Computed values

As measured, FeNi3 (Cu3Au type, Pm-3m) has an ordered moment of 2.97 μB (for Fe, ordered, neutron diffraction). As measured, FeNi3 (Pm-3m) has a magnetic anisotropy constant of -0.0025 MJ/m³ (K1, atomically ordered). Calculations on FeNi₃ in I4/mmm with DFT-LDA (remark: not the ground state; doubtful) yield a near-Fermi-level density of states (DOS, window half-width ≈ 0.4 eV) of 1.422 states/eV per atom, a maximum atom-resolved spin moment of 2.553 μB, a MAE (positive for easy axis) of 0.036 meV/atom, a magneto-crystalline anisotropy energy (MAE) per volume (positive values favour an easy axis) of 0.566 MJ/m³ and an orbital magnetic moment of the most magnetic element of 0.063 μB.
With r2SCAN meta-GGA, we obtain for Ba₈InN₄ in R3̄m (remark: doubtful: the average over energy may be far from the value at the Fermi level itself, and can even change the other way) a near-Fermi-level density of states (DOS, window half-width ≈ 0.4 eV) of 0.495 states/eV per atom.